Calculations on In$_{3}$GaAl$_{2}$Sb$_{3}$As$_{3}$ in Pm ((2,2) superlattice) with MACE-MPA-0 (machine-learned potential) yield a bulk modulus of 50 GPa.
Calculations on a 2D form of gallium(II) sulfide (GaS) (2L, parallel orientation, S eclipsing S) with rev-vdW-DF2 yield an ionization potential of 6.23 eV.
Calculations on Co$_{2}$AgPd in P$\bar{6}$m2 ((3,3) superlattice) with PET-OMat-S (machine-learned potential) yield a volume of 14.0 Å³ per atom.
With DFT (PBEsol), we obtain for HfZrTiSnO8 in C222 (2 + 2 superlattice) a mean electron mass of 1.96 electron masses.